Computed values

r2SCAN+U run on orthorhombic Li2VOF4 (#63) (remark: the magnetic order is undecided) finished: net magnetization = 0.12 μB/atom
DFT-HSE06 run on cubic spinel ZnIn2O4 finished: net magnetization = 0.00 μB/atom
DFT-r2SCAN run on triclinic YZr4O9 (#1) (remark: the magnetic order is undecided) finished: net magnetization = 0.07 μB/atom
DFT-r2SCAN run on monoclinic Sc2V2C3 (#12) finished: net magnetization = 0.00 μB/atom
DFT-r2SCAN run on cubic Gd3Ni6Ga2 (#229) (remark: the magnetic order is undecided) finished: net magnetization = 2.03 μB/atom
DFT-r2SCAN run on rhombohedral Mn3Ge2 (#166) finished: net magnetization = 0.00 μB/atom
DFT-r2SCAN run on Sc3RuC4 (Immm) finished: net magnetization = 0.00 μB/atom
DFT-r2SCAN run on MnRh4Sn6 (I-42m) (remark: the magnetic order is undecided) finished: net magnetization = 0.00 μB/atom
r2SCAN+rVV10 run on Li2CaSiO4 (I-42m) finished: net magnetization = 0.00 μB/atom
r2SCAN+rVV10 run on triclinic Ag4Hg3Sn2Se9 (#1) finished: net magnetization = 0.00 μB/atom
r2SCAN+U run on Cu2CoO4 (Fd-3m) finished: net magnetization = 0.14 μB/atom
DFT-r2SCAN run on monoclinic AgAu3In (#11) finished: net magnetization = 0.00 μB/atom
DFT-r2SCAN run on monoclinic Mg2NiH4 (#15) finished: net magnetization = 0.00 μB/atom
DFT-r2SCAN run on tetragonal Fe4Ni15Si (#123) (remark: the magnetic order is undecided) finished: net magnetization = 1.11 μB/atom
DFT-r2SCAN run on tetragonal HfNi2Al5 (#139) finished: net magnetization = 0.00 μB/atom
DFT-r2SCAN run on cubic AgBC4N4 (#215) finished: net magnetization = 0.00 μB/atom
DFT-PBEsol run on tetragonal Sr3Ta2O7 (#139) finished: net magnetization = 0.00 μB/atom
r2SCAN+rVV10 run on tetragonal SrIn2I8 (#97) finished: net magnetization = 0.00 μB/atom
DFT-r2SCAN run on hexagonal ordered Mn5Ge1.5Si1.5 (#189) finished: net magnetization = 1.82 μB/atom
DFT-r2SCAN run on tetragonal Nb5As4 (#87) finished: net magnetization = 0.00 μB/atom
DFT-r2SCAN run on monoclinic Cr2TiSe4 (#12) finished: net magnetization = 1.14 μB/atom
r2SCAN+rVV10 run on orthorhombic Ho(TeO3)Cl (#62) (remark: 4f moments left out) finished: net magnetization = 0.00 μB/atom
r2SCAN+rVV10 run on chalcopyrite CuBS2 finished: net magnetization = 0.00 μB/atom
DFT-r2SCAN run on cubic Co3Al3Si4 (#229) finished: net magnetization = 0.00 μB/atom
DFT-r2SCAN run on Sr3CaCl4F4 (P4mm) finished: net magnetization = 0.00 μB/atom
DFT-r2SCAN run on Ba6Ga5N (R-3c) finished: net magnetization = 0.00 μB/atom
DFT-r2SCAN run on monoclinic MnNi3Ge2 (#11) finished: net magnetization = 0.00 μB/atom
DFT-HSE06 run on tetragonal Ga4SnSb2Te (#82) finished: net magnetization = 0.00 μB/atom
r2SCAN+rVV10 run on CrMoTe4 (P-6m2) finished: net magnetization = 0.00 μB/atom
r2SCAN+U run on KCuNb3O9 (Pnc2) (remark: the magnetic order is undecided) finished: net magnetization = 0.04 μB/atom
DFT-PBEsol run on hexagonal Ti5Ga4 (#193) finished: net magnetization = 0.00 μB/atom
DFT-r2SCAN run on hexagonal Hf3GeC2 (#194) finished: net magnetization = 0.00 μB/atom